DFT results

| Formula | Space group | Method | Result |
|---|---|---|---|
| tetragonal WTaN | P4/nmm | SevenNet-0 (machine-learned potential) | stiffness matrix element C44 113.4 GPa; ν (Hill average) 0.346; aggregate compressional wave velocity VP 5.166 km s⁻¹; polycrystalline transverse sound velocity 2.508 km s⁻¹; elastic-constant Debye temperature TD 360.6 K |
| rhombohedral Al3Cu2Ag3 | R3m | EAM (force field) | stiffness matrix element C44 31.37 GPa; ν (Hill average) 0.353; aggregate compressional wave velocity VP 4.664 km s⁻¹; polycrystalline transverse sound velocity 2.220 km s⁻¹; elastic-constant Debye temperature TD 296.4 K |
| Zr4SnC2Se | P-6m2 | PET-MAD-S 1.6 (machine-learned potential) | stiffness matrix element C44 93.48 GPa; ν (Hill average) 0.216; aggregate compressional wave velocity VP 5.898 km s⁻¹; polycrystalline transverse sound velocity 3.550 km s⁻¹; elastic-constant Debye temperature TD 451.7 K |
| MgAg2I4 | I-42m | hybrid DFT (HSE06) | stiffness matrix element C44 7.85 GPa; ν (Hill average) 0.301; aggregate compressional wave velocity VP 1.976 km s⁻¹; polycrystalline transverse sound velocity 1.054 km s⁻¹; elastic-constant Debye temperature TD 103.2 K |
| La4Al3O10 | I4/mmm | MACE-MPA-0 (machine-learned potential) | stiffness matrix element C44 111.1 GPa; ν (Hill average) 0.254 |
| ZnSnWO6 | P-31c | DFT-PBEsol | stiffness matrix element C44 96.97 GPa; ν (Hill average) 0.313; aggregate compressional wave velocity VP 6.269 km s⁻¹; polycrystalline transverse sound velocity 3.273 km s⁻¹; elastic-constant Debye temperature TD 486.7 K |
| rhombohedral Zn2Cd2Se3Te | R3m | SevenNet-0 (machine-learned potential) | stiffness matrix element C44 12.99 GPa; ν (Hill average) 0.350; aggregate compressional wave velocity VP 3.526 km s⁻¹; polycrystalline transverse sound velocity 1.693 km s⁻¹; elastic-constant Debye temperature TD 186.1 K |
| trigonal BiCs2F6 | P-3m1 | PET-MAD-S 1.6 (machine-learned potential) | stiffness matrix element C44 15.24 GPa; ν (Hill average) 0.264; aggregate compressional wave velocity VP 2.710 km s⁻¹; polycrystalline transverse sound velocity 1.534 km s⁻¹; elastic-constant Debye temperature TD 185.8 K |
| tetragonal CuPdSrAsSb | P4/nmm | PET-OMat-S (machine-learned potential) | stiffness matrix element C44 23.97 GPa; ν (Hill average) 0.363; aggregate compressional wave velocity VP 3.839 km s⁻¹; polycrystalline transverse sound velocity 1.781 km s⁻¹; elastic-constant Debye temperature TD 214.9 K |
| Ag2MnSiS4 | I-42m | SevenNet-0 (machine-learned potential) | stiffness matrix element C44 11.52 GPa; highest Γ-point phonon frequency of the simulation cell 435.8 cm-1; ν (Hill average) 0.398; aggregate compressional wave velocity VP 3.975 km s⁻¹; polycrystalline transverse sound velocity 1.637 km s⁻¹; elastic-constant Debye temperature TD 197.8 K |
| Hf3Ti2In3 | P63/mcm | PET-MAD-S 1.6 (machine-learned potential) | stiffness matrix element C44 36.46 GPa; ν (Hill average) 0.337 |
| tetragonal RuTa4 | I4/m | PET-MAD-S 1.6 (machine-learned potential) | stiffness matrix element C44 88.00 GPa; ν (Hill average) 0.288; aggregate compressional wave velocity VP 4.172 km s⁻¹; polycrystalline transverse sound velocity 2.275 km s⁻¹; elastic-constant Debye temperature TD 293.7 K |